LAK on r2SCAN geometries gives an O atom (bonded to 3 In; 3.95 Å from the defect) at an O vacancy (charge 0; the missing O was bonded to 2 In and 1 Ga; nearest metals Ga at 1.9 Å, In at 1.9 Å, In at 2.4 Å, Zn at 3.3 Å and Zn at 3.4 Å) in low-density a-InGaZnO4 model with ρ = 4.75 g·cm⁻³ (remark: such values missed their lab check; a learned potential made the glass; the structure isn't a minimum in HSE06) a NQCC C_Q for ¹⁷O of 4.86 MHz.